Calculated properties

compound & space group & functional & remark & result \\
\hline
NaRa2O6I & Fm-3m & HSE06 & - & theoretical electronic band gap 4.3 eV \\
KLiZnSe2 & I-4m2, #119 & PET-OMat-S (machine-learned potential) & without LO-TO splitting & maximum zone-center phonon frequency (no LO-TO splitting) 360 1/cm \\